First-principles data

Task: estimate the HSE06 (partly with r2SCAN force constants) + T-matrix and Boltzmann transport result for Sb on Zn's site in zinc-blende ZnSe [F-43m] (charge +1, no free-carrier scattering) (remark: the same calculation in r2SCAN missed its lab check on dopants that give free carriers; the defect's scattering is probably a little low; from a small supercell, whose images affect the defect strongly).
Answer: n_defect for a 10% reduction in κL at 300 K 4.1e+18 cm^-3 and n_defect for a 50% reduction in κL at 300 K 1.1e+20 cm^-3

Task: estimate the HSE06 (partly with r2SCAN force constants) + T-matrix and Boltzmann transport result for a phosphorus-for-oxygen substitution (P(O)) in monoclinic HfO₂ [P2₁/c] (threefold-coordinated O site, -1 charge state, off-center P, free-carrier scattering neglected, directionally averaged) (remark: the same calculation in r2SCAN missed its lab check on dopants that give free carriers; the defect's scattering is probably a little low; the host's anharmonic force constants fit less well than usual).
Answer: n_defect for a 10% reduction in κL at 300 K 3.1e+19 cm^-3 and n_defect for a 50% reduction in κL at 300 K 5e+20 cm^-3